Computed values

Q: What does PBEsol give for the neutral Sr vacancy in Ba6Sr2Pd (space group No. 225) (36-atom cell) (remark: doubtful)?
A: The net spin magnetisation per cell is 0.361 μB and the max. atomic spin moment m_s is 0.008 μB.

Task: estimate the r²SCAN+D3(BJ)-ATM result for the (010) surface of Nb2Te3 (space group P21/m) (8.9 Å film).
Answer: density of electronic states g(E) within roughly 0.2 eV on either side of the Fermi level 0.498 states/eV per atom

Task: estimate the MACE-MPA-0 (machine-learned potential) result for La4As3N (space group Pm-3m).
Answer: bulk elastic modulus 68 GPa

Q: What does GFN1-xTB (tight binding) give for Al5Ga3As6Sb2 (space group No. 8)?
A: The energy of mixing ΔE_mix (reference states: Ga4As3Sb and Al4As3Sb, both in space group Pm) is -29.13 meV per atom.

Q: What does WC give for TiRhCu2(100) (space group No. 139) (5.3 Å film)?
A: The γ_surf is 2.66 J m-2.

Task: estimate the RPA@r²SCAN result for Mg2ZrTiO6 (space group No. 146).
Answer: E_f -3.26 eV atom⁻¹

Q: What does r²SCAN+SOC give for HgBiAs (space group No. 156)?
A: The density of electronic states g(E) within roughly 0.4 eV on either side of the Fermi level is 0.260 states/eV per atom.

Task: estimate the PBEsol result for the neutral Cr vacancy in CrB2 (space group No. 194) (48-atom cell, Cr-rich).
Answer: defect formation energy 3.67 eV